Simulation summary

* PH2* dissociation to PH* + H* at the (0001) surface of ruthenium: r2SCAN+rVV10//rev-vdW-DF2 (remark: not checked against measurements) reaction energy (each species adsorbed separately) -0.76 eV
* reaction Mo(CH2CHCH2)Cp(CO)2* + O* → Mo(CH2CHCH2)(CO)2* + cyclo[CH(O)CHCHCHCH]* on Mo(321): rev-vdW-DF2 (remark: this method puts whole depositions too far uphill) reaction energy (each species adsorbed separately) 0.43 eV